Calculated properties

diamond (C), defect pair of magnesium at a substitutional site and oxygen at a substitutional site (Mg_{C}–O_{C}), in its lowest form at each charge by HSE06 -> transition level above valence band (-1/-2) 3.96 eV, pressure coefficient of the transition level's height above the valence band (-1/-2) 1 meV/GPa, pressure coefficient of the transition level's depth below the conduction band (-1/-2) 4 meV/GPa
Hf1 O4 Zr1 [No. 7], defect pair of an yttrium substitutional on zirconium and a missing oxygen atom (Y_{Zr}–V_{O}), on the O site with 1 Hf + 2 Zr neighbours at a mean 2.11 Å, net spin 1 μB at charge -2 and 0 μB at charge -3 by HSE06 (remark: one charge is never the lowest (negative U); the pair isn't bound at some charges) -> transition level above valence band (-2/-3) 5.24 eV, transition level below conduction band (-2/-3) 0.38 eV